With optB88-vdW, we obtain for trigonal Zn3S2Te (P3m1, No. 156) a computed VBM–CBM gap of 0.37 eV.